According to one-shot HSE06 on r2SCAN+rVV10 orbitals and geometries, a free-standing rutile (P42/mnm) TiO2(110) slab with 6 cation layers (dopants in the second cation layer: 2 Al for Ti and 1 O vacancy in a bare 2×1 cell of 38 Å²) (remark: the same calculation in r2SCAN+rVV10 missed its lab check) has a segregation energy from the film's middle (negative if favorable) of 0.038 eV per Al.

According to LDA on r2SCAN+rVV10 geometries, a free-standing (111) film of 6 cation layers cut from polar orthorhombic (Pca21) ZrO2 (polar axis c, 1×2 cell, with 2 × (OH⁻ added on the positive face and H⁺ added on the negative face), doped with 2 Al for Zr and 1 O vacancy per 92 Å² cell, dopants in the outermost cation layer at the polarization's positive face) (remark: the same calculation in r2SCAN+rVV10 missed its lab check; includes a lasting rearrangement of the host) has a segregation energy from the film's middle (negative if favorable) of -1.276 eV per Al.